oxygen vacancy in amorphous mixed In–Ga oxide, metal ratio In:Ga = 1:1 (180-atom sample no. 3, Fermi level at the conduction band minimum, against ½O2) was studied in r2SCAN (remark: a learned potential made the glass; not checked against measurements), where its formation energy at the most stable site (charge 0) equals 2.73 eV.

hydrogen interstitial (H_i) in low-density amorphous InGaZnO$_4$, density 4.75 g/cc (168-atom sample no. 6, Fermi level at the conduction band minimum, against ½H2) was studied in DD-PBE0 (remark: a learned potential made the glass; not checked against measurements), where its formation energy at the most stable site (charge +1) equals -0.39 eV and its formation energy at the most stable site (charge -1, counting only the hydride at -1) equals -0.53 eV.

an O vacancy in amorphous In-Ga-Zn oxide (In:Ga:Zn = 1:2:1) (171-atom sample no. 7, Fermi level at the conduction band minimum, against ½O2) was studied in r2SCAN (remark: a learned potential made the glass; not checked against measurements), where its formation energy at the most stable site (charge +2) equals 2.15 eV and its formation energy at the most stable site (charge 0) equals 2.93 eV.

Within HISS, H interstitial in amorphous In-Ga-Zn-O (In:Ga:Zn = 5:1:6) (162-atom sample no. 1, Fermi level at the conduction band minimum, against ½H2) (remark: a learned potential made the glass; not checked against measurements) is found to have a formation energy at the most stable site (charge +1) of -0.87 eV and a formation energy at the most stable site (charge -1, counting only the hydride at -1) of 0.70 eV.

V_O defect in amorphous In-Ga-Zn oxide, In/Ga/Zn = 3/1/2 (168-atom sample no. 5, Fermi level at the conduction band minimum, against ½O2) was studied in HSE06 (relaxed in HSE06) (remark: a learned potential made the glass; not checked against measurements), where its formation energy at the most stable site (charge +2) equals 1.91 eV and its formation energy at the most stable site (charge 0) equals 2.39 eV.

Within HSE06 (relaxed in HSE06), V_O defect in amorphous In-Ga-Zn oxide, In/Ga/Zn = 1/4/1 (174-atom sample no. 8, Fermi level at the conduction band minimum, against ½O2) (remark: a learned potential made the glass; not checked against measurements) is found to have a formation energy at the most stable site (charge +2) of 2.93 eV and a formation energy at the most stable site (charge 0) of 2.67 eV.

V_O defect in amorphous In-Ga-Zn oxide, In/Ga/Zn = 2/1/2 (161-atom sample no. 6, Fermi level at the conduction band minimum, against ½O2) was studied in HSE06 (remark: a learned potential made the glass; not checked against measurements), where its formation energy at the most stable site (charge +2) equals 1.68 eV and its formation energy at the most stable site (charge 0) equals 2.46 eV.

Within HSE06, oxygen vacancy in amorphous mixed In–Zn oxide, metal ratio In:Zn = 1:3 (153-atom sample no. 5, Fermi level at the conduction band minimum, against ½O2) (remark: a learned potential made the glass; not checked against measurements) is found to have a formation energy at the most stable site (charge +2) of 2.10 eV and a formation energy at the most stable site (charge 0) of 2.11 eV.

H interstitial in amorphous In-Ga-Zn-O (In:Ga:Zn = 1:1:2) (162-atom sample no. 3, Fermi level at the conduction band minimum, against ½H2) was studied in DD-PBE0 (remark: a learned potential made the glass; not checked against measurements; includes a lasting rearrangement of the glass), where its formation energy at the most stable site (charge -1, as a hydroxyl beside two trapped electrons) equals 0.17 eV.

Within HSE06, V_O defect in amorphous In-Ga-Zn oxide, In/Ga/Zn = 2/3/1 (174-atom sample no. 3, Fermi level at the conduction band minimum, against ½O2) (remark: a learned potential made the glass; not checked against measurements) is found to have a formation energy at the most stable site (charge +2) of 2.20 eV and a formation energy at the most stable site (charge 0) of 2.35 eV.

Within HSE06, interstitial H in amorphous In2O3 (mean over samples, Fermi level at the conduction band minimum, against ½H2) (remark: a learned potential made the glass; not checked against measurements) is found to have a formation energy at the most stable site (charge +1) of -1.68 eV and a formation energy at the most stable site (charge -1, counting only the hydride at -1) of 1.09 eV.

Within HSE06 (relaxed in HSE06), oxygen vacancy in amorphous mixed In–Ga oxide, metal ratio In:Ga = 3:1 (180-atom sample no. 1, Fermi level at the conduction band minimum, against ½O2) (remark: a learned potential made the glass; not checked against measurements) is found to have a formation energy at the most stable site (charge +2) of 1.55 eV.

interstitial H in amorphous In-Ga-Zn oxide (In:Ga:Zn = 1:3:2) (168-atom sample no. 5, Fermi level at the conduction band minimum, against ½H2) was studied in DD-PBE0 (remark: a learned potential made the glass; not checked against measurements; includes a lasting rearrangement of the glass), where its formation energy at the most stable site (charge -1, as a hydroxyl beside two trapped electrons) equals -0.13 eV.

Within HISS, H interstitial in amorphous In-Ga-Zn-O (In:Ga:Zn = 5:1:3) (168-atom sample no. 4, Fermi level at the conduction band minimum, against ½H2) (remark: a learned potential made the glass; not checked against measurements) is found to have a formation energy at the most stable site (charge +1) of -0.99 eV and a formation energy at the most stable site (charge -1, counting only the hydride at -1) of 0.60 eV.

Within r2SCAN, V_O defect in amorphous In-Ga-Zn oxide, In/Ga/Zn = 2/1/1 (171-atom sample no. 2, Fermi level at the conduction band minimum, against ½O2) (remark: a learned potential made the glass; not checked against measurements; corrected for the glass's own relaxation) is found to have a formation energy at the most stable site (charge +2) of 1.69 eV.

oxygen vacancy in amorphous mixed In–Ga oxide, metal ratio In:Ga = 2:1 (180-atom sample no. 8, Fermi level at the conduction band minimum, against ½O2) was studied in r2SCAN (remark: a learned potential made the glass; not checked against measurements; the neutral vacancy may ionise in a larger cell), where its formation energy at the most stable site (charge 0) equals 2.42 eV.